Calculations on the etch step (*Ge)2(*GeI)GeI + H2O(g) → (*Ge)2GeI(OH) + *GeHI (H2O breaking the Ge-Ge dimer bond) on dimer-reconstructed Ge(100)-(2×1) surface with each dimer atom capped by one I (1.28 nm² cell) with HSE06-D3(BJ)//r²SCAN+rVV10 with a ωB97M-V cluster correction (remark: not checked against measurements) yield an adsorption energy before reaction (negative if bound) of -0.20 eV and a reaction energy (from the separated reactants to the product) of 1.13 eV.

With r²SCAN+rVV10, we obtain for the reaction N-H* + Al(NMe2)3 → N-Al(NMe2)2* + HNMe2 (first ligand exchange) on NH2/NH-terminated β-Si3N4(0001) (6.0 and 6.0 nm⁻², respectively) (1.50 nm² cell) (remark: not checked against measurements) an adsorption energy before reaction (negative if bound) of -1.43 eV, a reaction energy (from the separated reactants to the separated products) of -0.32 eV, a reaction energy (from the separated reactants to the separated products, at the best site found) of -1.07 eV, a reaction energy (from the separated reactants to the adsorbed products, before desorption) of -1.94 eV and a desorption energy of the gaseous product of 1.62 eV.

Calculations on the reaction N2H4 → NHNH2* + H* (dissociative adsorption) on bare siloxane-terminated α-quartz SiO2(0001) (1.44 nm² cell) with RPBE//r²SCAN+rVV10 (remark: not checked against measurements) yield an adsorption energy before reaction (negative if bound) of 0.27 eV and a reaction energy (from the separated reactants to the product, at the best site found) of 0.08 eV.

Calculations on the reaction O-GaEt2* + N2O → O-GaEt(OEt)* + N2 (oxidant's insertion; following O-H* + GaEt3 → O-GaEt2* + C2H6; the grafted Ga is bonded to one O and one OH of the surface) on hydroxylated beta-Ga2O3 (010) surface with 5.8 terminal and 5.8 bridging OH groups per square nanometre (1.37 nm² cell) with rev-vdW-DF2//r²SCAN+rVV10 (remark: not checked against measurements) yield an adsorption energy before reaction (negative if bound) of -0.30 eV, a reaction energy (from the separated reactants to the separated products) of -3.05 eV, a reaction energy (from the separated reactants to the separated products, at the best site found) of -3.43 eV, a reaction energy (from the separated reactants to the adsorbed products, before desorption) of -3.21 eV and a desorption energy of the gaseous product of 0.16 eV.

Calculations on the reaction H(g) + CH3* → CH4(g) (abstraction by a radical) at a surface C atom on diamond(001)-2x1, H-covered except at the site (a neighbouring C bears H, 1.01 nm² cell) with ωB97M-V//r²SCAN+rVV10 with a CCSD(T) cluster correction (remark: not checked against measurements) yield an adsorption energy before reaction (negative if bound) of -0.01 eV, a reaction energy (from the separated reactants to the separated products) of -0.65 eV, a reaction energy (from the separated reactants to the adsorbed products, before desorption) of -0.79 eV and a desorption energy of the gaseous product of 0.15 eV.

With r²SCAN+rVV10, we obtain for the reaction Ge2H6(g) → Ge2H5* + H* (dissociative adsorption) at two top atoms that face each other across a trough (bare Si and bare Si) on otherwise H-terminated Si(110) (1.25 nm² cell) (remark: not checked against measurements) an adsorption energy before reaction (negative if bound) of -0.31 eV and a reaction energy (from the separated reactants to the product) of -2.64 eV.

Calculations on the reaction AsH2C(CH3)3(g) → AsHC(CH3)3* + H* (dissociative adsorption; AsHC(CH3)3 goes to the Al atom and H to the Sb atom) at two bonded surface atoms (bare Al and bare Sb) on clean AlSb(110) surface (1.61 nm² cell) with rev-vdW-DF2//r²SCAN+rVV10 (remark: not checked against measurements) yield an adsorption energy before reaction (negative if bound) of -0.97 eV and a reaction energy (from the separated reactants to the product) of -0.48 eV.

With HSE06-D3(BJ)//r²SCAN+rVV10, we obtain for the reaction H2O(g) → OH* + H* (dissociative adsorption; OH goes to the Ga atom and H to the As atom) at two top atoms that face each other across a trough (bare Ga and bare As) on clean GaAs(110) surface (1.35 nm² cell) (remark: not checked against measurements) an adsorption energy before reaction (negative if bound) of -0.92 eV and a reaction energy (from the separated reactants to the product) of -0.12 eV.